BaB2SnO6 in R-3, on the lattice of SrB2SnO6; r²SCAN; mean nearest-neighbour distance 1.555 Å; average distance from the Ba site to its 6 nearest neighbors 2.620 Å
ordered Cd0.4Zn0.6S0.6Se0.4 in R3m; WC; harmonic mean of the directional hole effective masses 0.336 m₀
δ-MoN in P63mc, +1.6% biaxial strain parallel to (0001); PET-OMat-S (machine-learned potential); E(ε) − E(0) 8.141 meV/atom; average in-plane stress (tensile positive) 7.881 GPa
HfGeTe4 in Cmc21, +1.5% biaxial strain parallel to (010); PET-OMAD-S+D3(BJ) (machine-learned potential); E(ε) − E(0) 3.057 meV/atom; average in-plane stress (tensile positive) 1.233 GPa